Computed values

According to rev-vdW-DF2, hexagonal PdPtFe₆ [P6̄m2, no. 187] has a density of states within about 0.2 eV of the Fermi level of 1.341 states/eV per atom, a spin polarisation near the Fermi level of -77.23 % and a largest spin moment on one atom of 2.719 μB.

At the r2SCAN level, monoclinic Mn₃AsCl₂Br [Pm, no. 6] ((010) biaxial strain, ε = -0.5%) shows a density of states within about 0.2 eV of the Fermi level of 0.501 states/eV per atom, a spin polarisation near the Fermi level of -80.89 % and a largest spin moment on one atom of 4.456 μB.

At the BEEF-vdW level, orthorhombic Ti₂CrSi₆ [C222, no. 21] shows a density of states within about 0.2 eV of the Fermi level of 0.365 states/eV per atom.

At the WC level, rhombohedral Ti₅Ga₂N₃ [R3̄m, no. 166] shows a density of states within about 0.2 eV of the Fermi level of 0.521 states/eV per atom.

At the MS2 level, trigonal Nb₂WS₂Se₄ [P3m1, no. 156] shows a density of states within about 0.2 eV of the Fermi level of 0.579 states/eV per atom.

According to r²SCAN-L, hexagonal In₂Te [P6₃/mmc, no. 194] (in the In₂Se lattice) has a density of states within about 0.2 eV of the Fermi level of 0.425 states/eV per atom.

According to optB88-vdW, rock-salt TiC [Fm-3m] (+1% uniaxial strain along [110]) has a density of states within about 0.2 eV of the Fermi level of 0.148 states/eV per atom.

At the vdW-DF-cx level, orthorhombic Mn₂Pd₃Ni₃ [Pmmm, no. 47] shows a density of states within about 0.2 eV of the Fermi level of 0.978 states/eV per atom, a spin polarisation near the Fermi level of -10.15 % and a largest spin moment on one atom of 3.461 μB.

According to vdW-DF-C09, tetragonal ordered Hf₀.₅Zr₀.₅C [P4/mmm, no. 123] has a density of states within about 0.2 eV of the Fermi level of 0.141 states/eV per atom.

At the HSE06 level, hexagonal Nb₄Au₃ [P6/mmm, no. 191] shows a density of states within about 0.2 eV of the Fermi level of 0.811 states/eV per atom, a shear modulus (Hill average) of 65.50 GPa, a Young's modulus (Hill average) of 176.3 GPa, an elastic constant C11 of 275.1 GPa, an elastic constant C12 of 188.4 GPa and an elastic constant C13 of 116.9 GPa.

According to SCAN, monoclinic ScSbSTe₂ [Cm, no. 8] has a density of states within about 0.2 eV of the Fermi level of 0.174 states/eV per atom.

According to HSE06, tetragonal Nb₈Cr [I4/mmm, no. 139] has a density of states within about 0.2 eV of the Fermi level of 1.069 states/eV per atom.

According to rSCAN, cubic Ti₃Cu [Pm3̄m, no. 221] ((110) biaxial strain, ε = +1%) has a density of states within about 0.2 eV of the Fermi level of 1.520 states/eV per atom and a mean Fermi velocity of 1.669 10⁵ m/s.

At the r2SCAN level, tetragonal Ba₂Zn₇In [P4̄m2, no. 115] shows a density of states within about 0.2 eV of the Fermi level of 0.604 states/eV per atom.

According to r²SCAN+D3(BJ)-ATM, orthorhombic Pt₃AgCu₄ [Pmm2, no. 25] (-3% strain along the [010] axis, no transverse cell relaxation) has a density of states within about 0.2 eV of the Fermi level of 0.431 states/eV per atom, an energy relative to the unstrained cell of 8.876 meV/atom and a uniaxial stress, positive in tension of -7.143 GPa.

At the HSE06 level, Mn2Zr2CSn2 [I4/mmm] shows a density of states within about 0.2 eV of the Fermi level of 0.323 states/eV per atom, a spin polarisation near the Fermi level of -44.07 % and a largest spin moment on one atom of 3.508 μB.

According to rSCAN, ScLaRu2O6 [C2/m] has a density of states within about 0.2 eV of the Fermi level of 0.496 states/eV per atom.

According to r2SCAN, cubic Mn₃As [Pm3̄n, no. 223] has a density of states within about 0.2 eV of the Fermi level of 0.835 states/eV per atom, a spin polarisation near the Fermi level of -46.85 % and a largest spin moment on one atom of 3.642 μB.

According to r2SCAN, Heusler Co₂MnGa [Fm3̄m, no. 225] (-0.8% uniaxial strain parallel to [110]) has a density of states within about 0.2 eV of the Fermi level of 0.576 states/eV per atom, a mean Fermi velocity of 2.305 10⁵ m/s, a spin polarisation near the Fermi level of 28.82 % and a largest spin moment on one atom of 2.833 μB. In the lab, unstrained Co2MnGa (L21, Fm-3m) shows an ordered moment of 3 μB (for Mn).

At the r2SCAN level, tetragonal PbSnZnTe₃ [I4mm, no. 107] shows a density of states within about 0.2 eV of the Fermi level of 0.170 states/eV per atom.

According to r²SCAN+SOC, monoclinic La₄GeAsTe₂ [P2/m, no. 10] has a density of states within about 0.2 eV of the Fermi level of 0.327 states/eV per atom.

According to PBEsol, tetragonal HfTiN₂H₂ [P4mm, no. 99] has a density of states within about 0.2 eV of the Fermi level of 0.092 states/eV per atom.

According to MS2, trigonal Co₂Ga₃ [P3̄m1, no. 164] has a density of states within about 0.2 eV of the Fermi level of 0.830 states/eV per atom.

According to r2SCAN, trigonal Zr₂PdAu₃Al₂ [P3m1, no. 156] has a density of states within about 0.2 eV of the Fermi level of 0.489 states/eV per atom.

According to PBEsol, monoclinic MnPdNi [C2/m, no. 12] (at a pressure of 2.5 GPa) has a density of states within about 0.2 eV of the Fermi level of 0.949 states/eV per atom, a spin polarisation near the Fermi level of 3.51 % and a largest spin moment on one atom of 3.448 μB.

According to LDA, orthorhombic YSc₂Sn₄ [Immm, no. 71] has a density of states within about 0.2 eV of the Fermi level of 0.520 states/eV per atom.

At the r²SCAN+rVV10 level, orthorhombic NiPtCu₃ [Imm2, no. 44] shows a density of states within about 0.2 eV of the Fermi level of 0.791 states/eV per atom.

According to TPSS, tetragonal Sr₂Ir₂GeSi [P4mm, no. 99] has a density of states within about 0.2 eV of the Fermi level of 0.529 states/eV per atom.

At the LDA level, rhombohedral AgCuCl₆ [R3̄, no. 148] (at a pressure of 4.5 GPa) shows a density of states within about 0.2 eV of the Fermi level of 1.037 states/eV per atom.

According to r2SCAN, tetragonal FeCo₅Au₂N₂ [I4/mmm, no. 139] has a density of states within about 0.2 eV of the Fermi level of 0.653 states/eV per atom, a spin polarisation near the Fermi level of -69.72 % and a largest spin moment on one atom of 2.679 μB.

At the HSE06 level, trigonal Ta₂VSiC₄ [P3m1, no. 156] (in the Ta₂NbSiC₄ lattice) shows a density of states within about 0.2 eV of the Fermi level of 0.381 states/eV per atom.

At the TM level, cubic ZrCu₃S₄ [P4̄3m, no. 215] ((001) biaxial strain, ε = -0.5%) shows a density of states within about 0.2 eV of the Fermi level of 1.032 states/eV per atom.